Calculated properties

crystal, symmetry, system, observed, theory, remark, result
SrO2, Immm, -, SrO2 (I4/mmm): formation enthalpy = -2.22 eV/atom (298 K), LDA, -, ΔHf -2.27 eV atom⁻¹
Rh2CdIn3, Fmmm, -, -, PET-MAD-S 1.6 (machine-learned potential), -, lowest ω_opt(Γ) (< 0 if imaginary) 23.16 1/cm
Ta2PtCu3, R-3m, on the lattice of Ta2PtAl3, -, EAM (force field), doubtful: it relaxed to a cell whose proportions differ from the given one's by over 8%; without LO-TO splitting, highest Γ-point phonon frequency 267 1/cm
ScNiAs, F-43m, (001) in-plane biaxial strain of -1%, -, PBEsol, -, energy relative to the unstrained structure 2.606 meV/atom; average of the two in-plane principal stresses (tension taken as positive) -2.518 GPa
Ta2W5, R-3m, -, -, OFR2, -, mean atomic volume 16.2 A^3/atom
ruthenium dinitride, Pnnm, +1.5% axial strain in the [001] direction, -, r2SCAN, -, mean atomic volume 9.1 A^3/atom
InAlPSb, Pmm2, -, -, PBEsol, -, theoretical VBM–CBM gap 0.26 eV
Ni3In2Bi, P-6m2, -, -, HISS, -, mean atomic volume 17.4 A^3/atom
ScZn2BiO6, R3, -, -, SevenNet-0 (machine-learned potential), -, mean atomic volume 12.2 A^3/atom
WMoO6, R3m, -, -, AM05, -, hole effective mass mh* harmonically averaged over directions 1.678 m0
YRe2Ga2C, P4/mmm, -, -, HSE06, -, "single-crystal elastic constant C33 280.9 GPa; single-crystal elastic constant C44 79.01 GPa; Poisson's ratio (Hill) 0.293; polycrystalline P-wave velocity 5.390 km/s; speed of sound (shear waves, polycrystal) 2.915 km/s; θD from the mean sound velocity 387.6 K"
MgZrZn2, Amm2, -, -, r2SCAN, -, "D(E) averaged from about 0.2 eV below to about 0.2 eV above EF 0.536 states/eV per atom; mean Fermi velocity ⟨vF⟩ 4.151 10⁵ m/s; ħω_p (directional average) 3.934 eV; bulk resistivity × MFP, directional mean 15.76 10⁻¹⁶ Ω m²"